Simulation summary

crystal; symmetry; system; theory; remark; result
Sc-doped wurtzite AlN with Sc on 16.7% of cation sites; -; (0001) layer under equibiaxial strain of +2%, one Al40Sc8N48 special quasi-random cell, domain-wall-free polarity inversion through the h-BN-like layered structure; LDA; "the same calculation in r2SCAN+rVV10 missed its lab check; real films switch at far lower fields"; "Ec (intrinsic, max. path slope, forward) 18.0 MV/cm; intrinsic switching field from the maximum slope of the energy path, backward 18.0 MV/cm"
an O vacancy in amorphous Ga-Zn oxide (Ga:Zn = 1:5); -; mean over samples; HSE06 (relaxed in HSE06) + transition-state theory with r2SCAN prefactors; "a learned potential made the glass; not checked against measurements"; "log10 of the defect diffusion coefficient in cm²/s for charge state +2 at 100 °C -21.9; log10 of the defect diffusion coefficient in cm²/s for charge state +2 at 200 °C -17.6; log10 of the defect diffusion coefficient in cm²/s for charge state +2 at 300 °C -14.8; log10 of the defect diffusion coefficient in cm²/s for charge state +2 at 400 °C -12.8"
amorphous Si3N4 film surface with NH2 and NH site densities of 4.3 and 4.3 nm⁻², respectively; -; reaction N-H* + SiMe3(NEt2) → N-SiMe3* + HNEt2 (SiMe3(NEt2) = (diethylamino)trimethylsilane), 1.16 nm² supercell, gas pressure 10 Pa; transition-state theory on HSE06-D3(BJ)//r2SCAN+rVV10; "r2SCAN+rVV10 missed its lab check on sticking probabilities; its edge-sharing tetrahedra may be unusually reactive; one patch of a glass that a learned potential made; the slab has a lower form"; "log10 of net reaction events per site per second at 150 °C, disregarding competing reactions -11.6; log10 of net reaction events per site per second at 250 °C, disregarding competing reactions -10.0; log10 of net reaction events per site per second at 350 °C, disregarding competing reactions -8.9; log10 of net reaction events per site per second at 450 °C, disregarding competing reactions -8.1"
AlZr3N; Cmcm, No. 63; r²SCAN meta-GGA geometry, axes labelled b, c, a from longest to shortest; r2SCAN + spin-orbit coupling; -; "ρ₀λ product along a (constant mean free path approximation) 8.40 ×10⁻¹⁶ Ω m²; (ρ₀λ)_b, constant mean free path 55.8 ×10⁻¹⁶ Ω m²; (ρ₀λ)_c, constant mean free path 19.4 ×10⁻¹⁶ Ω m²; ratio λ/⟨σ⟩ of mean free path to direction-averaged conductivity (constant λ) 15.9 ×10⁻¹⁶ Ω m²"
AlN(0001) surface with three quarters of its outermost Al atoms capped by OH and the remainder by H2O; -; etch step *Al + *OH + HF(g) + NH3(g) → *Al-F + H2O(g) + NH3(g) (HF turning OH into H2O, with NH3 as the proton's relay), computational cell spanning 1.00 nm² in the surface plane; transition-state theory on rev-vdW-DF2//r2SCAN+rVV10; "not checked against measurements; a barrierless path may exist; a higher saddle may lie on the way; other bonds change too; the polar slab has an unscreened field; the products lie above the transition state; the saddle covers only a later part of the step; the surface is metastable, as it has a lower form"; "base-10 logarithm of the rate constant k (s⁻¹) for crossing the activation barrier from the initial state of the reaction path at 25 °C 0.7; base-10 logarithm of the rate constant k (s⁻¹) for crossing the activation barrier from the initial state of the reaction path at 250 °C 6.1; base-10 logarithm of the rate constant k (s⁻¹) for crossing the activation barrier from the initial state of the reaction path at 600 °C 9.0"
polar orthorhombic Hf0.5Zr0.5O2 (space group Pca2_1) with 6.25% of the cations replaced by Y and 3.12% of the anions replaced by F; -; stress-free, Hf15Zr15Y2O62F2 SQS supercell, one configuration; HSE06 on r2SCAN+rVV10 geometries; not checked against measurements; calculated band-gap energy (counting any defect levels) 5.7 eV
InGaZnO4; P2/m; Al on Zn's site next to Li on Zn's site, Ga and Zn ordered in rows, charge 0, atom: Al with 5 O at 1.80 to 2.08 Å, part of the defect; r2SCAN; -; ground-state q_Bader(Al) 2.50 e
Al/Rh-terminated RhAl(110) with adsorbed AlI; -; -; r2SCAN+rVV10//rev-vdW-DF2; the same calculation in rev-vdW-DF2 missed its lab check on binding energies; "harmonic Gibbs free energy of adsorption at 10 Pa and 200 °C -2.37 eV; harmonic Gibbs free energy of adsorption at 10 Pa and 300 °C -2.13 eV; harmonic Gibbs free energy of adsorption at 10 Pa and 400 °C -1.88 eV"
Si(001)-(2×1) surface terminated with hydrogen except at the reaction site; -; band of the antisymmetric B-Cl stretch of Cl bonded to B (one mode per cell) at the reacting site after the step BCl3(g) → BCl2* + Cl* (at the two atoms of one dimer (bare Si and bare Si)), cell covering 2.4 square nanometres; rev-vdW-DF2; "not checked against measurements; the product may have lower forms"; per-cell infrared absorption intensity for light polarized normal to the surface 23 km/mol
amorphous Si2N2O with 1.7 NH2, 3.4 OH and 3.4 NH per nm²; -; recoil ejection of OH from the surface, OH launched as a whole with 7.624 eV along the outward normal, its O having 1 bond to surface Si and lying 1.02 Å below the outermost atom, 1.18 nm² surface cell, T = 0 K, single trajectory; r2SCAN molecular dynamics; a learned potential made the glass; maximum displacement magnitude among slab atoms when the OH has just cleared the surface 0.55 Å
substitutional Si on an Hf site near the amorphous HfO2/amorphous InGaZnO4 interface; -; 6-coordinated site (all O) in amorphous HfO2, 2.5 Å away from interface 2; HSE06; "one site in one model; shallow levels aren't counted; includes a wider rearrangement of the stack"; "equilibrium charge state for EF = E_VBM of a-InGaZnO4 2 e; thermodynamically stable charge state for EF at the a-InGaZnO4 CBM 0.00 e"
gaseous In(OAc); -; name: (acetato)indium; r2SCAN-D4//ωB97X-D3(BJ); not checked against measurements; "first vertical ionization energy 8.71 eV; adiabatic ionization energy (AIE) 8.59 eV; VEA 0.30 eV; EA_ad 0.34 eV; E(neutral) − E(anion) at the anion's equilibrium geometry 0.52 eV"